| Crystal | Symmetry | Case | Theory | Remark | Result |
|---|---|---|---|---|---|
| SnGeSe₂ | - | isolated sheet, uniaxially strained in-plane by +3.2%, normal to a shortest lattice vector | DFT-HSE06 | doubtful | electron affinity 3.23 eV |
| ScInSe₃ | I4̄m2 | under biaxial strain of -1.5% in the (001) plane | DFT-PBEsol | - | theoretical band gap 0.00 eV |
| YSc2InN4 | P4mm | -2.25% biaxial strain in the (001) plane | DFT-PBEsol | - | lowest optical phonon at the zone centre (negative if imaginary) 106.7 cm⁻¹ |
| LaY | P6̄m2 | under biaxial strain of +2.4% in the (0001) plane | PET-OMAD-S (machine-learned potential) | - | volume 33.7 Å³/atom |
| Ga₂Al₂N₃As | P3m1 | +1% uniaxial strain parallel to [112̄0] | PBE+D4 | - | density of states within about 0.2 eV of the Fermi level 0.160 states/eV per atom; energy relative to the unstrained cell 0.477 meV/atom; uniaxial stress, positive in tension 1.561 GPa |
| Sr₂BiNbO₆ | Pmm2 | - | r²SCAN+rVV10 | - | formation energy -2.60 eV/atom |
| KNaMnO₂ | Cccm | - | PBE+U | - | volume 16.4 Å³/atom |
| CaMgH4 | P21/m | -2.25% biaxial strain in the (010) plane | HSE06@PBE | - | theoretical band gap 3.27 eV |